DFT results

r²SCAN predicts that tetragonal FrTaN2 in I-42d, #122 has a calculated least direct gap of 2.52 eV, a calculated band gap with spin-orbit coupling of 2.44 eV and a calculated least direct gap with spin-orbit coupling of 2.44 eV.
GW (G0W0@r2SCAN) gives monoclinic MgSb2S4 in C2/m, #12 a calculated least direct gap of 2.76 eV, a quasiparticle weight at valence top of 0.76, a quasiparticle weight at conduction bottom of 0.80, a calculated band gap with spin-orbit coupling of 2.18 eV and a calculated least direct gap with spin-orbit coupling of 2.73 eV.